Computed values

Q: What does rev-vdW-DF2 give for an ordered monolayer of the phosphonic acid C18H39O3P (R-PO(OH)2 → RPO3H* + H*, R = octadecyl, H* on a surface anion) on bare (001)-oriented monoclinic HfO₂ surface (3.79 molecules/nm², 1 per cell) (remark: this kind of calculation missed its lab check)?
A: The z_max(molecules) − z_max(uncoated surface), excluding H atoms is 17.2 Å.

Task: estimate the rev-vdW-DF2 result for an ordered monolayer of the phosphonic acid C12H27O3P (R-PO(OH)2 → RPO3H* + ½ H2, R = dodecyl) on bare Cu(111) (5.21 molecules per nm², 2 per cell) (remark: this kind of calculation missed its lab check).
Answer: z_max(molecules) − z_max(uncoated surface), excluding H atoms 16.5 Å

Task: estimate the rev-vdW-DF2 result for an ordered monolayer of the phosphonic acid C8H19O3P (R-PO(OH)2 → RPO3* + H2, R = octyl) on bare W(110) (3.54 molecules per nm², 1 per cell) (remark: this kind of calculation missed its lab check).
Answer: z_max(molecules) − z_max(uncoated surface), excluding H atoms 9.7 Å

Q: What does rev-vdW-DF2 give for an ordered monolayer of the phosphonic acid C12H27O3P (R-PO(OH)2 → RPO3H* + H*, R = dodecyl, H* on a surface anion) on bare rutile TiO2(110) (2.61 molecules/nm², 1 per cell) (remark: this kind of calculation missed its lab check; sensitive to the slab's thickness)?
A: The z_max(molecules) − z_max(uncoated surface), excluding H atoms is 8.9 Å.

Task: estimate the rev-vdW-DF2 result for an ordered monolayer of the alkyne C6H10 (R-C≡CH → RCC* + ½ H2, R = butyl) on pristine Mo(110) (4.77 molecules/nm², 1 per cell) (remark: this kind of calculation missed its lab check).
Answer: z_max(molecules) − z_max(uncoated surface), excluding H atoms 5.9 Å

Q: What does rev-vdW-DF2 give for an ordered monolayer of the aminosilane C12H29NSi (O-H* + R-SiMe2(NMe2) → O-SiMe2R* + HNMe2, R = octyl) on hydroxylated α-Al₂O₃(0001) (15.3 bridging OH/nm²) (2.04 molecules/nm², 2 per cell) (remark: this kind of calculation missed its lab check)?
A: The z_max(molecules) − z_max(uncoated surface), excluding H atoms is 7.7 Å.